First-principles data

When a (101)-oriented surface of CuPd3S (space group Cc) is calculated with RPBE, the ΔE_H (RPBE) is -0.47 eV. We ran RPBE on a (100)-oriented surface of PaPtSn (space group F-43m) (slab: large) and found that its ΔE_H (RPBE) is -0.19 eV, its RPBE adsorption energy of CO is -1.53 eV and its energy of adsorption of H minus that of CO using the Hammer–Hansen–Nørskov revised PBE (RPBE) functional is 1.34 eV. When a (110)-oriented surface of As8Mo9V (space group P4/m) (slab: large) is calculated with RPBE, the ΔE_H (RPBE) is 0.11 eV, the ΔE_N (RPBE) is 0.29 eV and the ΔE_H* − ΔE_N* (RPBE) is -0.18 eV. When a (113)-oriented surface of Cu3LiPt2 (space group Pmmm) is calculated with RPBE, the ΔE_H (RPBE) is -0.56 eV, the RPBE adsorption energy of OH is -0.21 eV and the energy of adsorption of H minus that of OH using the Hammer–Hansen–Nørskov revised PBE (RPBE) functional is -0.35 eV. We ran RPBE on a (001)-oriented surface of Ba4P2S (space group Pnma) and found that its ΔE_H (RPBE) is 0.17 eV. We ran RPBE on a (0001)-oriented surface of N3Na2O6Zr6 (space group P-31m) (slab: large) and found that its ΔE_H (RPBE) is -0.28 eV. We ran RPBE on a (0001)-oriented surface of PbPd5 (space group R-3m) (slab: large) and found that its ΔE_H (RPBE) is -0.39 eV, its ΔE_S (RPBE) is -0.63 eV and its ΔE_H* − ΔE_S* (RPBE) is 0.24 eV. We ran RPBE on a (100)-oriented surface of Au8Ge5P11 (space group P1) (slab: large) and found that its ΔE_H (RPBE) is -0.48 eV, its ΔE_Cl (RPBE) is -0.39 eV and its ΔE_H* − ΔE_Cl* (RPBE) is -0.09 eV. We ran RPBE on a (101)-oriented surface of AuGa4Ni (space group P4/mmm) (slab: large) (remark: relaxed again to a volume 8% larger than its try's) and found that its ΔE_H (RPBE) is -0.03 eV, its RPBE adsorption energy of CO is -0.86 eV and its energy of adsorption of H minus that of CO using the Hammer–Hansen–Nørskov revised PBE (RPBE) functional is 0.84 eV. We ran RPBE on a (001)-oriented surface of AsGe8Sb3Te4Zr8 (space group Pm) (slab: large) and found that its ΔE_H (RPBE) is -0.06 eV, its RPBE adsorption energy of OH is 0.30 eV and its energy of adsorption of H minus that of OH using the Hammer–Hansen–Nørskov revised PBE (RPBE) functional is -0.36 eV. We ran RPBE on a (011)-oriented surface of cobalt monophosphide (CoP) (space group Pnma) (slab: large) and found that its ΔE_H (RPBE) is -0.10 eV. When a (101)-oriented surface of MnP-type molybdenum monoarsenide (slab: large) is calculated with RPBE, the ΔE_H (RPBE) is -0.58 eV, the ΔE_N (RPBE) is -0.12 eV and the ΔE_H* − ΔE_N* (RPBE) is -0.45 eV. When a (001)-oriented surface of MgNOTi (space group P4/nmm) (slab: large) is calculated with RPBE, the ΔE_H (RPBE) is 0.43 eV. We ran RPBE on the (111) surface of Mg4Ir7Ge6 (space group Im-3m) and found that its ΔE_H (RPBE) is -0.55 eV, its RPBE adsorption energy of OH is -0.21 eV and its energy of adsorption of H minus that of OH using the Hammer–Hansen–Nørskov revised PBE (RPBE) functional is -0.34 eV. We ran RPBE on a (101)-oriented surface of Eu3H10Ru2 (space group P-4m2) and found that its ΔE_H (RPBE) is -0.98 eV. We ran RPBE on BiSb3Y4 (space group P63/mmc) (remark: −0.02 eV on another face) and found that its ΔE_H (RPBE) is -1.11 eV.